Within HSE06 hybrid DFT, Hg<sub>2</sub>Mn<sub>4</sub>P<sub>6</sub>Sr<sub>3</sub> (C2/m) is found to have a calculated least direct gap of 1.27 eV and a calculated band gap with spin-orbit coupling of 0.96 eV. Li2CrO2F (P63/mmc) was studied in r²SCAN+U, where its calculated least direct gap equals 3.43 eV. FGeHO (P2<sub>1</sub>2<sub>1</sub>2<sub>1</sub>) was studied in HSE06 hybrid DFT, where its calculated least direct gap equals 4.41 eV. Cs<sub>2</sub>PbS<sub>3</sub> (Cmcm) was studied in HSE06 hybrid DFT, where its calculated least direct gap equals 1.31 eV. In<sub>2</sub>MgO<sub>8</sub>Pb<sub>4</sub> (P-1) was studied in HSE06 hybrid DFT, where its calculated least direct gap equals 3.01 eV. Within HSE06 hybrid DFT, B<sub>2</sub>Hf<sub>3</sub>O<sub>12</sub>Sr<sub>3</sub> (P-62m) is found to have a calculated least direct gap of 5.21 eV. orthorhombic lutetium tungstate was studied in HSE06 hybrid DFT, where its calculated least direct gap equals 6.29 eV. B2SeS (R3m) was studied in HSE06 hybrid DFT, where its calculated least direct gap equals 4.08 eV. Within HSE06 hybrid DFT, Co<sub>2</sub>CsS<sub>6</sub>V (Cm) is found to have a calculated least direct gap of 1.14 eV. Within r2SCAN meta-GGA, Cs<sub>4</sub>MoO<sub>5</sub> (I4) is found to have a calculated least direct gap of 3.38 eV. CoO<sub>6</sub>SbSr<sub>2</sub> (P-1) was studied in r²SCAN+U, where its calculated least direct gap equals 1.68 eV. Within rev-vdW-DF2, BiBrMgRb<sub>2</sub> (P4/nmm) is found to have a calculated least direct gap of 0.40 eV. Ca<sub>2</sub>GeLiN<sub>3</sub> (C2/c) was studied in r2SCAN meta-GGA, where its calculated least direct gap equals 3.09 eV. GeBrCl (Pm) was studied in optB86b-vdW, where its calculated least direct gap equals 2.03 eV. mercury(I) sulfate (Pmma) was studied in HSE06 hybrid DFT, where its calculated least direct gap equals 3.64 eV. Within r2SCAN meta-GGA, NaSbO2 (P21) is found to have a calculated least direct gap of 2.84 eV. Mg<sub>2</sub>O<sub>6</sub>TeZn (P1) was studied in PBE0, where its calculated least direct gap equals 5.33 eV. Within HSE06 hybrid DFT, MgO<sub>3</sub>Pb (R-3) is found to have a calculated least direct gap of 2.77 eV, a density of 7.68 g/cm³ and an energy above competing phases of 22 meV/atom. Within HSE06 hybrid DFT, ClGe<sub>2</sub> (P-3m1) is found to have a calculated least direct gap of 1.01 eV. When KNbO3 (orthorhombic, Amm2) is measured, the density is 4.621 g/cm³ (single crystal). Within HSE06 hybrid DFT, KNbO3 (R-3) is found to have a calculated least direct gap of 5.65 eV, a density of 3.92 g/cm³ and an energy above competing phases of -56 meV/atom. Within HSE06 hybrid DFT, AuCs<sub>2</sub>NbS<sub>4</sub> (P2<sub>1</sub>/m) is found to have a calculated least direct gap of 2.72 eV. rhodium oxyhydroxide (Pmn2<sub>1</sub>) was studied in HSE06 hybrid DFT, where its calculated least direct gap equals 3.20 eV. Within HSE06 hybrid DFT, rubidium tribromide (R-3m) is found to have a calculated least direct gap of 3.34 eV. Within HSE06 hybrid DFT, BiO<sub>6</sub>Sb<sub>3</sub> (P1) is found to have a calculated least direct gap of 3.47 eV.